DFT results

[r²SCAN with spin-orbit coupling] LiCa2AlSi2 in P21/m: band gap by r2SCAN with spin-orbit coupling = 0.00 eV